formula & symmetry & theory & result \\
\hline
tetragonal Pd$_6$NbSb & P4/mmm & r2SCAN meta-GGA & mean Nb Bader volume 12.6 Å³; mean Pd Bader volume 15.9 Å³; mean Sb Bader volume 18.3 Å³ \\
rhombohedral Pt$_{12}$Pd$_6$Rh & R-3 & r2SCAN meta-GGA & rhodium 4d occupation number per atom 8.1; centre of gravity of the occupied Rh 4d states with respect to the Fermi energy -2.65 eV; palladium 4d occupation number per atom 9.2; centre of gravity of the occupied Pd 4d states with respect to the Fermi energy -2.78 eV; platinum 5d occupation number per atom 8.9; centre of gravity of the occupied Pt 5d states with respect to the Fermi energy -3.35 eV \\